* single Ru adatom on Ru(0001) with 25% of the surface-layer atoms replaced by Bi: DFT (PBEsol) (remark: the clean slab's structure differs between functionals; the added element's arrangement is assumed) distance to the nearest Ru atom (at the easiest hop's saddle) 2.21 Å, height above the clean surface's outermost atom (at the easiest hop's saddle) 1.00 Å, Bader charge (at the easiest hop's saddle) -0.14 e, magnitude of its Hirshfeld spin moment (at the easiest hop's saddle) 0.00 μB